Simulation summary

## bare Ru(0001) as against amorphous TiO2 with 4.1 × 10¹⁴ OH/cm², initial uptake of tricarbonyl(trimethylenemethane)ruthenium after the inhibitor trimethoxy(propyl)silane (100 Pa; a layer with a one-molecule gap in each cell wherever it stays), precursor supplied at 10 Pa
transition-state theory on optB88-vdW//r²SCAN+rVV10 (no better than guessing on published processes) results
remark: r2SCAN+rVV10 missed its lab check on sticking probabilities; first steps on ideal surfaces, not a film's selectivity; one patch of a glass that a learned potential made; this approach missed its lab check on selectivity; uptake on Ru(0001) may be too high
log10 of the relative uptake rate on Ru(0001) versus TiO2 at 150 °C: 8.4